DFT results

Q: What does r2SCAN+SOC give for hexagonal Rh6Sn5B2 (P-62m, #189) (crystal structure from r2SCAN)?
A: The product ρλ of resistivity and mean free path (constant mean free path, along a) is 25.3 ×10⁻¹⁶ Ω m², the product ρλ of resistivity and mean free path (constant mean free path, along c) is 22.3 ×10⁻¹⁶ Ω m² and the product ρλ of resistivity and mean free path (constant mean free path, from the conductivity's mean over directions) is 24.2 ×10⁻¹⁶ Ω m².

Task: estimate the r2SCAN+SOC result for AlB2-type HfB2 (P6/mmm) (r2SCAN structure).
Answer: product ρλ of resistivity and mean free path (constant mean free path, along a) 21.9 ×10⁻¹⁶ Ω m², product ρλ of resistivity and mean free path (constant mean free path, along c) 24.2 ×10⁻¹⁶ Ω m² and product ρλ of resistivity and mean free path (constant mean free path, from the conductivity's mean over directions) 22.6 ×10⁻¹⁶ Ω m²